r2SCAN+rVV10 gives a parallel bilayer of CdI2-type ZnCl2 on H-MoTe2 with its upper layer shifted 7/12 of the cell's long diagonal from AbA AbC stacking (sites lettered from the bottom, anions in capitals, strained to a common lattice, AbA BcA is at 1/3) (remark: not checked against measurements) an E<sub>rel</sub> (reference: AbA BcA stacking) of 13.10 meV per unit cell, a distance from the top atomic plane of the lower layer to the bottom atomic plane of the upper layer of 3.520 Å and an electrostatic potential difference (vacuum above minus vacuum below) of 134.5 mV.